DFT results

an isolated pair of neutral Tc and W atoms (lowest electronic state found, relative to the separate atoms) was studied in scalar-relativistic Hartree-Fock (remark: not checked against measurements; lacks spin-orbit coupling, which matters here), where its interaction energy (1.8 Å apart) equals 5.295 eV and its interaction energy (2 Å apart) equals 2.427 eV.